Calculated properties

DFT-r2SCAN gives oxygen vacancy near the HfO₂/Si(001) interface (2.7 Å into the amorphous HfO2 from interface 1, the upper (001) face of Si against HfO2, total charge +1, reaction: H in the O vacancy → the vacancy + H on a nearby anion) (remark: one path at one site in one model; only H's modes are counted; not checked against measurements) a zero-point energy correction to the forward activation energy, with hydrogen of -0.026 eV, a forward-barrier shift from zero-point motion with deuterium of -0.019 eV, a change in reverse barrier height due to zero-point energy, H case of -0.140 eV, a zero-point energy correction to the reverse barrier for deuterium of -0.099 eV, a zero-point energy correction to the reaction energy, with hydrogen of 0.113 eV and a ZPE correction to the reaction energy (D) of 0.080 eV.
DFT-r2SCAN predicts that an In DB (neighbors: 2 As, 1 O) near the Al₂O₃/InAs(001) interface (In-terminated InAs) (0.7 Å into the InAs from interface 2, the lower cation-terminated (001) face of InAs against Al2O3, total charge 0, reaction: In• + H2O → In-OH + H) (remark: one path at one site in one model; the released atom ends up bonded, not free; the products have a lower arrangement; only H's modes are counted, with one too many at the saddle; not checked against measurements) has a zero-point energy correction to the forward activation energy, with hydrogen of -0.198 eV, a forward-barrier shift from zero-point motion with deuterium of -0.140 eV, a change in reverse barrier height due to zero-point energy, H case of -0.028 eV, a zero-point energy correction to the reverse barrier for deuterium of -0.020 eV, a zero-point energy correction to the reaction energy, with hydrogen of -0.170 eV and a ZPE correction to the reaction energy (D) of -0.120 eV.